Calculated properties

Compound, Space group, Functional, Result
Fr2NaInCl6, "Fm-3m, #225", r²SCAN+rVV10, nearest neighbours (In–Cl) 2.52 Å; nearest neighbours (Na–Cl) 2.74 Å; nearest neighbours (Fr–Cl) 3.73 Å
Zr6Rh5Pt, Immm, r²SCAN, states at the Fermi level 0.80 per eV per atom
La4SnAs2S, P2/m, r²SCAN+rVV10, elastic constant (C46) 18.6 GPa
V4GeC2, "Cmcm, #63", r²SCAN, interband ε2 (0.5 eV) 96; interband ε2 (0.75 eV) 43; interband ε2 (1 eV) 36; interband ε2 (1.25 eV) 37; interband ε2 (1.5 eV) 34; interband ε2 (2 eV) 20
BaSrBi2O6, P21, r²SCAN, electron density of states mass 0.59 m_e; effective density of conduction states at 300 K 1.1e+19 per cm³; distance to the next conduction band 0.00 eV; hole mass 0.99 m_e; hole density of states mass 3.8 m_e; effective density of valence states at 300 K 1.9e+20 per cm³
Ta5NbPt2, "P-4m2, #115", r²SCAN, unscreened plasma energy of free electrons 2.89 eV; least unscreened plasma energy over polarisations 2.83 eV; lowest plasmon 17.29 eV; sunlight absorbed by an opaque piece 36 %; daylight through a 10 nm film 12 %; width of hyperbolic range 0.00 eV
C13H17NO3, "P-1, #2", r²SCAN+rVV10, bulk modulus 13 GPa
KFeNpN3, "P-1, #2", r²SCAN shifted to the HSE06 gap, refractive index at 589 nm (at 33° from c) 2.18; refractive index at 589 nm (at 42° from a) 3.69; refractive index at 589 nm (at 48° from a) 4.29
NaInW2O8, P2/c, r²SCAN, electron density of states mass 10 m_e; effective density of conduction states at 300 K 8.3e+20 per cm³; distance to the next conduction band 0.03 eV; hole mass 4.5 m_e; hole density of states mass 7.6 m_e; effective density of valence states at 300 K 5.3e+20 per cm³
W3MoTe4Se4, "P3m1, #156", r²SCAN+rVV10, mean electron effective mass 0.71 electron masses
Mg8RhIn2, "Immm, #71", r²SCAN, formation energy -0.20 eV per atom
Ba3SrSi8O8N8, "P1, #1", r²SCAN, field gradient Vzz (Sr) 8.58 ×10²¹ V/m²; field gradient's asymmetry (Sr) 0.46; quadrupole coupling size (Sr) 63.3 MHz; highest NQR line (Sr) 10.4 MHz